compound, space group, system, functional, a [angstrom], unit-cell edge length c [angstrom], crystallographic density D_x [g/cm3], mean nearest-neighbour distance [angstrom], avg. NN distance at the Mg site (4 neighbors) [angstrom]
Mg3S2Se, P3m1, at 3 GPa, PBEsol, 3.993, 9.805, 2.649, 2.426, 2.448